Rb2NiPdF6 in P4/mmm by r²SCAN+U => theoretical minimum direct band gap 2.02 eV
Al(OH)F2·H2O in Cm by r²SCAN+rVV10 => magnetic moment 0.00 Bohr magnetons per atom
Rb2CoI4 in #11 by r²SCAN+rVV10 => theoretical minimum direct band gap 1.81 eV
Sr5CuF12 in #12 by DFT-r2SCAN => density 4.30 g/cc, E_hull (compound itself excluded from the hull) 12 meV per atom, cohesive energy (E_coh) 5.13 eV atom⁻¹